Calculated properties

Q: What does GFN1-xTB (tight binding) give for W3MoSe8 (space group Pmm2) (-0.8% uniaxial strain along [100])?
A: The hole eff. mass (directional harmonic avg.) is 0.788 m₀, the total energy per atom referenced to zero strain is 0.652 meV atom⁻¹ and the longitudinal stress in uniaxial tension (+) or compression (−) is -1.379 GPa.

Q: What does RPBE give for Mg2CaSb2 (space group P-3m1)?
A: The hole eff. mass (directional harmonic avg.) is 0.208 m₀, the GH is 24.92 GPa, the VRH Young's modulus is 61.23 GPa, the stiffness matrix element C11 is 75.50 GPa and the stiffness matrix element C12 is 25.60 GPa.

Task: estimate the PBE+D3(BJ) result for Ga2SeS (space group P6_3mc) (-2% uniaxial strain along [1-100]).
Answer: hole eff. mass (directional harmonic avg.) 0.336 m₀, total energy per atom referenced to zero strain 2.915 meV atom⁻¹ and longitudinal stress in uniaxial tension (+) or compression (−) -1.883 GPa

Q: What does r2SCAN+rVV10 give for Mo3WO8 (space group P-6m2)?
A: The hole eff. mass (directional harmonic avg.) is 0.581 m₀.

Q: What does DFT (PBEsol) give for In3AlO6 (space group R3) (+3.6% shear strain between [1-100] and [0001]) (remark: doubtful)?
A: The hole eff. mass (directional harmonic avg.) is 2.566 m₀.

Q: What does DFT (PBEsol) give for Hf3Si3N8 (space group P-6)?
A: The hole eff. mass (directional harmonic avg.) is 3.823 m₀.

Task: estimate the DFT (PBEsol) result for Na2GeO3 (sodium germanate) (space group Cmc2_1) (at 5 GPa).
Answer: hole eff. mass (directional harmonic avg.) 3.047 m₀

Q: What does DFT (LDA) give for Sn4ZnCdO10 (space group Amm2) (remark: doubtful)?
A: The hole eff. mass (directional harmonic avg.) is 1.222 m₀.

Q: What does DFT (PBEsol) give for ScGaIn2As4 (space group P3m1) (remark: doubtful: the gap is so narrow that the bands may be inverted)?
A: The hole eff. mass (directional harmonic avg.) is 0.093 m₀.

Q: What does PBEsol+D3(BJ) give for SnSiGe2O8 (space group P2/m) (+3.38% shear strain between [001] and [010]) (remark: doubtful: the differences between the cells may be largely numerical noise or rounding)?
A: The hole eff. mass (directional harmonic avg.) is 1.422 m₀.

Q: What does PBE+D3(BJ) give for In3SbS2Se4 (space group Cm) (+1.5% uniaxial strain along [100])?
A: The hole eff. mass (directional harmonic avg.) is 0.587 m₀, the total energy per atom referenced to zero strain is 0.868 meV atom⁻¹ and the longitudinal stress in uniaxial tension (+) or compression (−) is 0.733 GPa.

Task: estimate the GLLB-SC result for ZnCdTe2 (space group R3m) (-2% biaxial strain in the (0001) plane).
Answer: hole eff. mass (directional harmonic avg.) 0.205 m₀

Task: estimate the DFT (PBE) result for Ti2LaKO6 (space group Pmm2) (+1.8% shear strain between [001] and [010]) (remark: doubtful).
Answer: hole eff. mass (directional harmonic avg.) 1.165 m₀

Task: estimate the DFT (LDA) result for K3PS2Se2 (space group Fmm2).
Answer: hole eff. mass (directional harmonic avg.) 1.065 m₀

Task: estimate the DFT (PBEsol) result for Zn4CdS5 (space group R3m) (-1% uniaxial strain along [0001]).
Answer: hole eff. mass (directional harmonic avg.) 0.514 m₀, total energy per atom referenced to zero strain 0.791 meV atom⁻¹ and longitudinal stress in uniaxial tension (+) or compression (−) -1.134 GPa

Q: What does DFT (PBEsol) give for GeSi7C8 (space group P3m1) (+1.5% uniaxial strain along [0001])?
A: The hole eff. mass (directional harmonic avg.) is 0.592 m₀.